formula, case, method, remark, result
amorphous InGaZnO4 (a-InGaZnO4), "In atom (neighbours O at 2.04, 2.13, 2.13, 2.16, 2.28 and 2.65 Å; nearest metal Ga at 2.93 Å; 6.49 Å from the defect) at an O vacancy holding one H (charge 0; as H on metal; the missing O was bonded to 3 In and 1 Zn; nearest metals Zn at 1.8 Å, In at 2.2 Å, In at 2.4 Å, In at 2.6 Å and Zn at 3.0 Å)", LAK on r²SCAN geometries, a learned potential made the glass; it may ionize in a larger cell; this form is never the stable one in HSE06, net s spin on the atom (in its PAW sphere) 0.002 electrons; net p spin on the atom (in its PAW sphere) 0.001 electrons; net d spin on the atom (in its PAW sphere) 0.000 electrons
non-crystalline In–Ga–Zn oxide with [In]:[Ga]:[Zn] = 1:3:6, "O atom (neighbours Zn at 1.85 Å (which has 3 O), In at 2.07 Å (4 O), Zn at 2.16 Å (4 O), Zn at 2.18 Å (5 O); 3.18 Å from the defect) at an O vacancy holding one H (charge 0; as H on metal; the missing O was bonded to 2 Ga and 2 Zn; nearest metals Ga at 1.8 Å, Ga at 2.1 Å, Zn at 2.5 Å, Zn at 2.9 Å and Zn at 2.9 Å)", LAK on r²SCAN geometries, a learned potential made the glass; this form is never the stable one in HSE06, net s spin on the atom (in its PAW sphere) 0.005 electrons; net p spin on the atom (in its PAW sphere) 0.080 electrons
non-crystalline In–Ga–Zn oxide with [In]:[Ga]:[Zn] = 10:1:1, "O atom (neighbours Ga at 1.93 Å (which has 4 O), In at 2.10 Å (4 O), In at 2.26 Å (5 O), In at 2.29 Å (4 O); 5.27 Å from the defect) at an O vacancy holding one H (charge 0; as H on metal; the missing O was bonded to 2 In and 1 Ga; nearest metals Ga at 2.1 Å, In at 2.4 Å, In at 2.8 Å, In at 3.2 Å and In at 3.5 Å)", LAK on r²SCAN geometries, a learned potential made the glass; it may ionize in a larger cell; this form is never the stable one in HSE06, net s spin on the atom (in its PAW sphere) 0.010 electrons; net p spin on the atom (in its PAW sphere) 0.053 electrons
amorphous ternary oxide containing gallium and zinc in a mole ratio of 1 to 5, "Zn atom (neighbours O at 1.92, 1.96 and 2.02 Å; nearest metal Zn at 2.76 Å; 4.76 Å from the defect) with the most spin in its sphere at an O vacancy holding one H (charge 0; as H on metal; the missing O was bonded to 4 Zn; nearest metals Zn at 1.8 Å, Zn at 1.9 Å, Zn at 2.1 Å, Zn at 2.4 Å and Zn at 3.6 Å)", LAK on r²SCAN geometries, a learned potential made the glass; this form is never the stable one in HSE06, net s spin on the atom (in its PAW sphere) 0.095 electrons; net p spin on the atom (in its PAW sphere) 0.073 electrons; net d spin on the atom (in its PAW sphere) -0.007 electrons
amorphous ternary oxide containing gallium and zinc in a mole ratio of 1 to 1, "Zn atom (neighbours O at 1.90, 1.95 and 2.04 Å; nearest metal Ga at 2.68 Å; 2.38 Å from the defect) at an O vacancy (charge +1; the missing O was bonded to 2 Ga and 1 Zn; nearest metals Ga at 1.6 Å, Ga at 2.0 Å, Zn at 2.4 Å, Zn at 3.1 Å and Zn at 3.2 Å)", HSE06 on r²SCAN geometries, a learned potential made the glass; this form is never the stable one in HSE06, net s spin on the atom (in its PAW sphere) 0.035 electrons; net p spin on the atom (in its PAW sphere) 0.055 electrons; net d spin on the atom (in its PAW sphere) 0.019 electrons
non-crystalline In–Ga–Zn oxide with [In]:[Ga]:[Zn] = 1:3:2, "H atom (neighbours In at 1.73 Å (which has 5 O), In at 2.03 Å (5 O), Ga at 2.16 Å (5 O); nearest O at 2.41 and 2.46 Å) at an O vacancy with one H 4.2 Å away (charge 0; as H on metal; the missing O was bonded to 2 In and 1 Ga; the metals nearest to the vacant site are Ga at 1.9 Å, Zn at 1.9 Å, Zn at 2.3 Å, In at 3.1 Å and Ga at 3.8 Å)", LAK on r²SCAN geometries, a learned potential made the glass; this form is never the stable one in HSE06, net s spin on the atom (in its PAW sphere) 0.001 electrons
non-crystalline In–Ga–Zn oxide with [In]:[Ga]:[Zn] = 3:2:1, "Ga atom (neighbours O at 1.85, 1.85 and 1.90 Å; nearest metal Ga at 3.03 Å; 2.02 Å from the defect) with the most spin in its sphere at an O vacancy holding one H (charge 0; as H on metal; the missing O was bonded to 2 In, 1 Ga and 1 Zn; nearest metals Zn at 1.9 Å, Ga at 2.0 Å, In at 2.5 Å, In at 3.0 Å and In at 3.6 Å)", r2SCAN, a learned potential made the glass; it may ionize in a larger cell; this form is never the stable one in HSE06, net s spin on the atom (in its PAW sphere) 0.129 electrons; net p spin on the atom (in its PAW sphere) 0.103 electrons; net d spin on the atom (in its PAW sphere) 0.005 electrons
amorphous ternary oxide containing indium and gallium in a mole ratio of 1 to 5, "Ga atom (neighbours O at 1.87, 1.89 and 1.94 Å; nearest metal Ga at 3.00 Å; 1.69 Å from the defect) with the most spin in its sphere at an O vacancy with one H 2.1 Å away (charge 0; as H on metal; the missing O was bonded to 3 Ga; the metals nearest to the vacant site are Ga at 1.7 Å, Ga at 2.2 Å, Ga at 2.4 Å, Ga at 3.2 Å and Ga at 3.4 Å)", r2SCAN, a learned potential made the glass; this form is never the stable one in HSE06, net s spin on the atom (in its PAW sphere) 0.197 electrons; net p spin on the atom (in its PAW sphere) 0.130 electrons; net d spin on the atom (in its PAW sphere) 0.001 electrons
amorphous ternary oxide containing indium and zinc in a mole ratio of 2 to 1, "O atom (neighbours In at 2.16 Å (which has 3 O), In at 2.20 Å (5 O), In at 2.21 Å (6 O), In at 2.44 Å (5 O); 2.79 Å from the defect) at an O vacancy with one H 3.3 Å away (charge 0; as H on metal; the missing O was bonded to 1 In and 2 Zn; the metals nearest to the vacant site are In at 2.0 Å, In at 2.0 Å, In at 2.6 Å, In at 2.7 Å and In at 3.8 Å)", HSE06 on r²SCAN geometries, a learned potential made the glass; it may ionize in a larger cell; this form is never the stable one in HSE06, net s spin on the atom (in its PAW sphere) 0.005 electrons; net p spin on the atom (in its PAW sphere) 0.050 electrons
amorphous ternary oxide containing gallium and zinc in a mole ratio of 2 to 1, "Zn atom (neighbours O at 1.94, 1.98, 2.05, 2.22 and 2.27 Å; nearest metal Ga at 3.12 Å; 3.34 Å from the defect) at an O vacancy with one H 3.6 Å away (charge 0; as H on metal; the missing O was bonded to 2 Ga and 1 Zn; the metals nearest to the vacant site are Ga at 1.6 Å, Ga at 1.8 Å, Zn at 2.1 Å, Ga at 3.2 Å and Ga at 3.3 Å)", LAK on r²SCAN geometries, a learned potential made the glass; this form is never the stable one in HSE06, net s spin on the atom (in its PAW sphere) 0.003 electrons; net p spin on the atom (in its PAW sphere) 0.003 electrons; net d spin on the atom (in its PAW sphere) 0.004 electrons
non-crystalline In–Ga–Zn oxide with [In]:[Ga]:[Zn] = 4:2:3, "Zn atom (neighbours O at 1.88, 1.90, 2.14 and 2.16 Å; nearest metal Ga at 2.85 Å; 5.14 Å from the defect) at an O vacancy holding one H (charge 0; as H on metal; the missing O was bonded to 3 In; nearest metals In at 2.1 Å, In at 2.2 Å, In at 2.3 Å, Ga at 3.0 Å and Zn at 3.4 Å)", HSE06 on r²SCAN geometries, a learned potential made the glass; it may ionize in a larger cell; this form is never the stable one in HSE06, net s spin on the atom (in its PAW sphere) 0.003 electrons; net p spin on the atom (in its PAW sphere) 0.003 electrons; net d spin on the atom (in its PAW sphere) 0.003 electrons
non-crystalline In–Ga–Zn oxide with [In]:[Ga]:[Zn] = 2:3:1, "H atom (neighbours Ga at 1.57 Å (which has 3 O); nearest O at 2.49 and 2.64 Å) at an O vacancy with one H 6.0 Å away (charge 0; as H on metal; the missing O was bonded to 1 In and 2 Ga; the metals nearest to the vacant site are In at 2.0 Å, Zn at 2.2 Å, Ga at 2.5 Å, Ga at 3.0 Å and In at 3.1 Å)", r2SCAN, a learned potential made the glass; this form is never the stable one in HSE06, net s spin on the atom (in its PAW sphere) 0.001 electrons
non-crystalline In–Ga–Zn oxide with [In]:[Ga]:[Zn] = 3:1:1, "O atom (neighbours In at 2.12 Å (which has 5 O), In at 2.21 Å (4 O), In at 2.23 Å (6 O), In at 2.24 Å (6 O); 2.43 Å from the defect) at an O vacancy with one H 3.0 Å away (charge 0; as H on metal; the missing O was bonded to 2 In, 1 Ga and 1 Zn; the metals nearest to the vacant site are In at 2.0 Å, In at 2.1 Å, In at 2.5 Å, Zn at 2.6 Å and Ga at 3.2 Å)", r2SCAN, a learned potential made the glass; this form is never the stable one in HSE06, net s spin on the atom (in its PAW sphere) 0.007 electrons; net p spin on the atom (in its PAW sphere) 0.068 electrons
amorphous ternary oxide containing indium and zinc in a mole ratio of 1 to 5, "Zn atom (neighbours O at 1.86, 1.94 and 1.98 Å; nearest metal Zn at 2.62 Å; 2.21 Å from the defect) at an O vacancy with one H 2.7 Å away (charge 0; as H on metal; the missing O was bonded to 1 In and 2 Zn; the metals nearest to the vacant site are In at 1.7 Å, Zn at 2.2 Å, Zn at 2.5 Å, Zn at 2.6 Å and Zn at 3.1 Å)", HSE06 on r²SCAN geometries, a learned potential made the glass; this form is never the stable one in HSE06, net s spin on the atom (in its PAW sphere) 0.003 electrons; net p spin on the atom (in its PAW sphere) 0.022 electrons; net d spin on the atom (in its PAW sphere) 0.016 electrons
amorphous ternary oxide containing indium and gallium in a mole ratio of 1 to 1, "H atom (neighbours Ga at 1.61 Å (which has 3 O), In at 2.07 Å (5 O); nearest O at 2.57 and 2.65 Å) at an O vacancy holding one H (charge 0; as H on metal; the missing O was bonded to 1 In and 2 Ga; nearest metals Ga at 1.8 Å, In at 2.1 Å, Ga at 2.8 Å, In at 3.5 Å and Ga at 3.7 Å)", LAK on r²SCAN geometries, a learned potential made the glass; it may ionize in a larger cell; this form is never the stable one in HSE06, net s spin on the atom (in its PAW sphere) 0.006 electrons
amorphous ternary oxide containing indium and zinc in a mole ratio of 1 to 1, "H atom (neighbours Zn at 1.68 Å (which has 3 O), In at 2.04 Å (5 O); nearest O at 2.72 and 2.87 Å) at an O vacancy holding one H (charge 0; as H on metal; the missing O was bonded to 2 In and 1 Zn; nearest metals Zn at 1.9 Å, In at 2.1 Å, In at 2.9 Å, In at 3.2 Å and In at 3.4 Å)", LAK on r²SCAN geometries, a learned potential made the glass; it may ionize in a larger cell; this form is never the stable one in HSE06, net s spin on the atom (in its PAW sphere) 0.013 electrons
amorphous ternary oxide containing gallium and zinc in a mole ratio of 1 to 2, "Ga atom (neighbours O at 1.82, 1.85 and 1.89 Å; H at 1.60 Å; nearest metal Zn at 3.01 Å; 1.6 Å from the defect) at an O vacancy holding one H (charge 0; as H on metal; the missing O was bonded to 3 Ga; nearest metals Ga at 1.7 Å, Ga at 1.9 Å, Ga at 2.3 Å, Zn at 3.4 Å and Zn at 3.7 Å)", HSE06 on r²SCAN geometries, a learned potential made the glass; it may ionize in a larger cell; this form is never the stable one in HSE06, net s spin on the atom (in its PAW sphere) 0.003 electrons; net p spin on the atom (in its PAW sphere) 0.013 electrons; net d spin on the atom (in its PAW sphere) 0.005 electrons
amorphous ternary oxide containing gallium and zinc in a mole ratio of 5 to 1, "O atom (neighbours Ga at 1.81 Å (which has 3 O), Ga at 1.88 Å (4 O), Ga at 1.97 Å (5 O); 1.96 Å from the defect) at an O vacancy with one H 2.3 Å away (charge 0; as H on metal; the missing O was bonded to 3 Ga; the metals nearest to the vacant site are Ga at 1.6 Å, Ga at 1.7 Å, Ga at 1.9 Å, Zn at 3.2 Å and Ga at 3.3 Å)", HSE06 on r²SCAN geometries, a learned potential made the glass; this form is never the stable one in HSE06, net s spin on the atom (in its PAW sphere) 0.005 electrons; net p spin on the atom (in its PAW sphere) 0.078 electrons
amorphous ternary oxide containing indium and gallium in a mole ratio of 1 to 2, "In atom (neighbours O at 2.09, 2.15, 2.17, 2.18, 2.20 and 2.30 Å; nearest metal In at 3.04 Å; 4.76 Å from the defect) at an O vacancy (charge +1; the missing O was bonded to 3 Ga; nearest metals Ga at 1.6 Å, Ga at 1.8 Å, Ga at 2.1 Å, In at 3.1 Å and Ga at 3.6 Å)", r2SCAN, a learned potential made the glass; it may ionize in a larger cell; this form is never the stable one in HSE06, net s spin on the atom (in its PAW sphere) 0.004 electrons; net p spin on the atom (in its PAW sphere) 0.001 electrons; net d spin on the atom (in its PAW sphere) 0.001 electrons
amorphous Ga2O3, "Ga atom (neighbours O at 1.84, 1.85, 1.89 and 1.91 Å; nearest metal Ga at 3.01 Å; 4.41 Å from the defect) at an O vacancy with one H 2.5 Å away (charge 0; as H on metal; the missing O was bonded to 3 Ga; the metals nearest to the vacant site are Ga at 1.8 Å, Ga at 1.8 Å, Ga at 2.5 Å, Ga at 3.1 Å and Ga at 3.4 Å)", r2SCAN, a learned potential made the glass; this form is never the stable one in HSE06, net s spin on the atom (in its PAW sphere) 0.005 electrons; net p spin on the atom (in its PAW sphere) 0.005 electrons; net d spin on the atom (in its PAW sphere) 0.001 electrons
non-crystalline In–Ga–Zn oxide with [In]:[Ga]:[Zn] = 4:1:1, "O atom (neighbours Ga at 1.91 Å (which has 5 O), Ga at 2.05 Å (4 O), In at 2.10 Å (5 O), In at 2.24 Å (6 O); 2.73 Å from the defect) at an O vacancy with one H 2.0 Å away (charge 0; as H on metal; the missing O was bonded to 3 In and 1 Zn; the metals nearest to the vacant site are In at 1.9 Å, Ga at 1.9 Å, In at 2.5 Å, In at 3.0 Å and Zn at 3.0 Å)", HSE06 on r²SCAN geometries, a learned potential made the glass; the structure isn't a minimum in HSE06; it may ionize in a larger cell; this form is never the stable one in HSE06, net s spin on the atom (in its PAW sphere) 0.004 electrons; net p spin on the atom (in its PAW sphere) 0.033 electrons
non-crystalline In–Ga–Zn oxide with [In]:[Ga]:[Zn] = 5:1:3, "Ga atom (neighbours O at 1.79, 1.82 and 1.89 Å; nearest metal Zn at 3.14 Å; 2.32 Å from the defect) with the most spin in its sphere at an O vacancy holding one H (charge 0; as H on metal; the missing O was bonded to 1 Ga and 2 Zn; nearest metals Zn at 1.6 Å, Zn at 2.0 Å, Ga at 2.3 Å, In at 3.1 Å and Ga at 3.4 Å)", LAK on r²SCAN geometries, a learned potential made the glass; it may ionize in a larger cell; this form is never the stable one in HSE06, net s spin on the atom (in its PAW sphere) 0.067 electrons; net p spin on the atom (in its PAW sphere) 0.076 electrons; net d spin on the atom (in its PAW sphere) 0.012 electrons
non-crystalline In–Ga–Zn oxide with [In]:[Ga]:[Zn] = 5:1:6, "In atom (neighbours O at 2.07, 2.15, 2.19, 2.19, 2.20 and 2.48 Å; nearest metal Zn at 2.91 Å; 5.59 Å from the defect) at an O vacancy with one H 2.7 Å away (charge 0; as H on metal; the missing O was bonded to 2 In and 2 Zn; the metals nearest to the vacant site are In at 2.0 Å, Zn at 2.0 Å, In at 2.2 Å, Zn at 2.7 Å and Ga at 3.6 Å)", LAK on r²SCAN geometries, a learned potential made the glass; this form is never the stable one in HSE06, net s spin on the atom (in its PAW sphere) 0.001 electrons; net p spin on the atom (in its PAW sphere) 0.002 electrons; net d spin on the atom (in its PAW sphere) 0.001 electrons
non-crystalline In–Ga–Zn oxide with [In]:[Ga]:[Zn] = 1:2:1, "Ga atom (neighbours O at 1.84, 1.89 and 2.14 Å; H at 1.99 Å; nearest metal Zn at 2.73 Å; 1.87 Å from the defect) with the most spin in its sphere at an O vacancy holding one H (charge 0; as H on metal; the missing O was bonded to 2 Ga and 1 Zn; nearest metals Ga at 1.7 Å, Ga at 1.9 Å, Zn at 2.6 Å, Ga at 3.0 Å and Ga at 3.2 Å)", LAK on r²SCAN geometries, a learned potential made the glass; it may ionize in a larger cell; this form is never the stable one in HSE06, net s spin on the atom (in its PAW sphere) 0.185 electrons; net p spin on the atom (in its PAW sphere) 0.109 electrons; net d spin on the atom (in its PAW sphere) 0.000 electrons